First-principles data

CaSn2Te3 in No. 164 by PBEsol on HSE06 bands with spin–orbit coupling -> electron mobility (directional average, 300 K) 269.0 cm2/V·s, electron mobility (⊥ c, 300 K) 343.7 cm2/V·s, electron mobility μe in the c direction at 300 K 119.6 cm2/V·s, p-type carrier mobility at 300 K (orientational average) 418.1 cm2/V·s, basal-plane hole mobility at 300 K 502.1 cm2/V·s, hole mobility along the c axis at 300 K 250.3 cm2/V·s
WPt2 in No. 71, (001) in-plane biaxial strain of +3%, no out-of-plane cell relaxation by PBEsol+SOC -> near-Fermi-level density of states (DOS, window half-width ≈ 0.2 eV) 0.601 states/eV per atom, mean magnitude of the group velocity on the Fermi surface 4.903 10⁵ m/s
SrCaAs2 in No. 187 by optB88-vdW -> average volume per atom 29.1 Å³ per atom
TiV2SiC4 in No. 156, same cell size and shape as TiMo2SiC4 by GGA-PBEsol (remark: without LO-TO splitting) -> top zone-centre optical mode 652 cm-1
AlNi2In in No. 194 by OFR2 -> average volume per atom 14.0 Å³ per atom
beta-bismuth tetratitanate, -2% biaxial strain parallel to (001) by GGA-PBEsol -> energy difference ΔE with respect to the unstrained lattice 8.281 meV per atom, avg. in-plane stress (+ = tension) -5.535 GPa
RbCdTlCl6 in No. 149, same cell size and shape as CsCdTlCl6 by evGW@r²SCAN -> calculated band gap 5.80 eV
ScNi2 in No. 227 by WC -> near-Fermi-level density of states (DOS, window half-width ≈ 0.2 eV) 0.739 states/eV per atom
Na2LiAsSe4 in I-4 by AM05 -> electron effective mass 0.87 mₑ
ZrNbAlC in No. 186 by r²SCAN -> near-Fermi-level density of states (DOS, window half-width ≈ 0.2 eV) 0.325 states/eV per atom
ZnPt in No. 221 by GGA-PBEsol (remark: doubtful: the cell is unstable against strain in DFT) -> elastic tensor component C11 144.7 GPa, elastic tensor component C12 232.3 GPa, elastic tensor component C44 100.1 GPa
AgCoB in No. 129 by DFT-LDA -> near-Fermi-level density of states (DOS, window half-width ≈ 0.2 eV) 0.392 states/eV per atom